Simulation summary

PBEsol ΔSCF on r2SCAN+rVV10 geometries gives a surface Co atom (bonded to 9 Co, and to 2 Si of the adsorbate; 0.1 Å above the adsorbate-free surface's top heavy atom) beside intact adsorbed Si2H6 on bare Co(0001) surface (1.19 nm⁻² coverage) (remark: its lab check passed, but had no case like this; partly dissociated, with a bond stretched by over 18%; at best metastable, as a reacted form is lower; about the mean of a spin-split line) a binding energy offset of the cobalt 2p3/2 photoemission peak from the substrate's own peak of 0.02 eV.